DFT results

Formula  Symmetry  Case  Method  Remark  Electron affinity [eV]
PdRb2Cl3I  Amm2  (110)-oriented surface, 10.3 Å thin film  HSE  -  3.48
LaVO4 (lanthanum vanadate)  I4_1/a  (001)-oriented surface, 11.9 Å thin film  GGA-PBEsol  -  3.88
Pb2RuBiO6  P21/c  (001) surface, 16.6 Å film  r²SCAN  not the ground state  4.18
CsKPdH2 (cesium potassium palladium hydride)  I4mm  (110)-oriented surface, 6.0 Å thin film  TPSS  -  1.28